DFT results

Formula  Space group  Theory  Remark  Direction-averaged optical dielectric constant  Direction-averaged n(0)
cubic ordered LiZnAs0.75P0.25  P-43m, cubic  GGA-PBEsol  doubtful  11.79  3.433